At the a model fitted to full electron-phonon transport (PBEsol, on bands fitted to HSE06's) level, silver indium aluminum selenide (Ag2InAlSe4) (I-4, no. 82) shows an n-type PF_max of 7.8 μW/(cm K²).
At the a model fitted to full electron-phonon transport (PBEsol, on bands fitted to HSE06's) level, ordered Hg0.25Cd0.75S (P-43m, no. 215) shows an n-type PF_max of 4.3 μW/(cm K²).